compound & case & theory & remark & result \\
\hline
Ni(acac)2 adsorbed on α-cristobalite SiO2(101) with 4.9 single silanols per nm² & associative (non-dissociative) adsorption at 0.61 nm⁻² & r²SCAN+rVV10 & - & distortion energy of the surface on adsorption 0.44 eV; E(adsorbate in adsorbed geometry) − E(relaxed free adsorbate) 0.12 eV; interaction energy of the strained adsorbate and surface in the distortion/interaction analysis -2.00 eV; adsorption energy contribution from nonlocal vdW correlation -0.63 eV \\
CHF3 adsorbed on the clean, buckled-dimer Si(100)-p(2×2) surface & associative (non-dissociative) adsorption at 0.85 nm⁻² & r²SCAN+rVV10 & - & distortion energy of the surface on adsorption 0.00 eV; E(adsorbate in adsorbed geometry) − E(relaxed free adsorbate) 0.00 eV; interaction energy of the strained adsorbate and surface in the distortion/interaction analysis -0.27 eV; adsorption energy contribution from nonlocal vdW correlation -0.14 eV; adsorption-induced change in zero-point energy 0.01 eV; highest harmonic wavenumber of the adsorbate 3112 cm^-1 \\
TaCl5 adsorbed on fluorinated monoclinic HfO2(-111), with 18.3 F per nm² & coverage 0.76 per nm², intact & r²SCAN+rVV10 & partly dissociated, with a bond stretched by over 18%; the surface is metastable, as it has a lower form; a bond of the surface opens & distortion energy of the surface on adsorption 1.96 eV; E(adsorbate in adsorbed geometry) − E(relaxed free adsorbate) 1.34 eV; interaction energy of the strained adsorbate and surface in the distortion/interaction analysis -4.50 eV; adsorption energy contribution from nonlocal vdW correlation -0.42 eV; adsorption-induced change in zero-point energy 0.03 eV; highest harmonic wavenumber of the adsorbate 417 cm^-1 \\
adsorbed HCOOH on a fluorinated α-Al2O3 (0001) surface carrying 15.3 bridging F atoms per nm² & associative (non-dissociative) adsorption at 0.73 nm⁻² & r²SCAN+rVV10 & - & distortion energy of the surface on adsorption 0.02 eV; E(adsorbate in adsorbed geometry) − E(relaxed free adsorbate) 0.00 eV; interaction energy of the strained adsorbate and surface in the distortion/interaction analysis -0.30 eV; adsorption energy contribution from nonlocal vdW correlation -0.14 eV; adsorption-induced change in zero-point energy 0.02 eV; highest harmonic wavenumber of the adsorbate 3693 cm^-1 \\